DFT results

| Crystal | Symmetry | System | Theory | Volume [A^3/atom] |
|---|---|---|---|---|
| Mo₂O₃Se₃ | No. 35 | P = 4 GPa | GGA-PBEsol | 20.5 |